## m-ZrO$_2$, interstitial H, charge 0, spin 1/2, about C1 symmetry, nucleus: Zr with 7 O at 2.05 to 2.29 Å, 3.32 Å from the atom with the most spin
HSE06 results
remark: hardly checked against measurements for such a metal; this charge is never the stable one; the orbital term is left out, and may be large; the isotropic part lacks core polarization
⁹¹Zr anisotropic hyperfine coupling constant b (A∥ = a + 2b): -1.58 MHz